- chalcopyrite AgAlSe2, -1% uniaxial deformation along [001]: DFT-PBEsol threshold energy for strong absorption (10 per micrometer) 2.673 eV, R at 589 nm 26.23 %, refractive index at 589 nm 3.083, imaginary part of the refractive index at 589 nm 0.216, refractive index at 193 nm 2.017, imaginary part of the refractive index at 193 nm 2.055 [expt.: unstrained AgAlSe2 (chalcopyrite, I-42d): refractive index = 2.47]
- monoclinic Mg2HgZnS4 [Cm], (010)-plane biaxial strain: +3%: DFT-HSE06 threshold energy for strong absorption (10 per micrometer) 3.522 eV, R at 589 nm 16.51 %, refractive index at 589 nm 2.369, imaginary part of the refractive index at 589 nm 0.011, refractive index at 193 nm 2.743, imaginary part of the refractive index at 193 nm 0.967